DFT results

NH2-terminated α-cristobalite SiO2(101) (4.9 NH2/nm²), O atom (in O2; bonded to O; accepting an H bond from N) of reacted O3 (split into H2NO (with NH2 from the slab, with no bond to the surface) and O2 (on Si)), adsorbed at an areal density of 0.61/nm² / r2SCAN ΔSCF on r2SCAN+rVV10 geometries (remark: not checked against measurements; one of several forms of this termination; the surface is metastable, as it has a lower form; other products may be lower) / initial-state part of the O 1s shift (relative to O bonded to 2 O in gaseous O3): -7.45 eV
nitrided SiO2 layer on (001)-oriented Si, O atom (bonded to 2 Si at 1.63 to 1.65 Å with an angle of 168°; 2.9 Å from the defect's centre; 1.3 Å into the amorphous SiO2 from the interface) at a regular Si-Si bond with added N (charge 0; spin moment 1 μB; 1.2 Å into the Si from the interface) in a stack / PBEsol ΔSCF on HSE06 geometries (remark: atoms' shifts narrowly missed their lab check; one small model of the interface) / initial-state part of the O 1s shift (relative to the mean line inside the amorphous SiO2 without the defect): 0.18 eV / final-state (screening) part of the O 1s shift (relative to the mean line inside the amorphous SiO2 without the defect): -0.65 eV
orthorhombic Hf0.5Zr0.5O2(100) slab supported on non-crystalline SiO2, O atom (bonded to 2 Hf at 2.06 to 2.59 Å and 2 Zr at 2.07 to 2.15 Å; 2.8 Å from the defect's centre; 2.9 Å into the orthorhombic Hf0.5Zr0.5O2 from the interface) at an O vacancy (charge +1; spin moment 1 μB; 4.5 Å into the orthorhombic Hf0.5Zr0.5O2 from the interface) in a stack / PBEsol ΔSCF on HSE06 geometries (remark: atoms' shifts narrowly missed their lab check; one small model of the interface; the alloy is an ordered stand-in) / initial-state part of the O 1s shift (relative to the same atom without the defect): 0.27 eV / final-state (screening) part of the O 1s shift (relative to the same atom without the defect): -0.07 eV
Si0.5Ge0.5(100) slab with one Si-bound OH and one Ge-bound H per dimer, alternating between the two sides of the row, O atom (bonded to Ru; one of 2 alike) of intact adsorbed RuO4, adsorbed at an areal density of 0.82/nm² / r2SCAN ΔSCF on r2SCAN+rVV10 geometries (remark: not checked against measurements; one random arrangement of the alloy; at best metastable, as a reacted form is lower; a bond of the surface opens) / initial-state part of the O 1s shift (relative to O bonded to Ru in gaseous RuO4): -1.64 eV
bare (111)-oriented copper surface, O atom (bonded to C and Ti) of intact adsorbed Ti(OiPr)4, adsorbed at an areal density of 0.67/nm² / r2SCAN ΔSCF on r2SCAN+rVV10 geometries (remark: not checked against measurements) / initial-state part of the O 1s shift (relative to O bonded to C and Ti in gaseous Ti(OiPr)4, after adding the adsorbate-free surface's work function): 2.58 eV
layer of (001)-oriented m-HfO2 with an amorphous SiO2 underlayer, O atom (bonded to 4 Hf at 2.14 to 2.31 Å; 2.3 Å from the defect's centre; 5.2 Å into the monoclinic HfO2 from the interface) at an O vacancy (charge +1; spin moment 1 μB; 5.9 Å into the monoclinic HfO2 from the interface) in a stack / PBEsol ΔSCF on HSE06 geometries (remark: atoms' shifts narrowly missed their lab check; one small model of the interface) / initial-state part of the O 1s shift (relative to the mean line inside the monoclinic HfO2 without the defect): 0.77 eV / final-state (screening) part of the O 1s shift (relative to the mean line inside the monoclinic HfO2 without the defect): -0.10 eV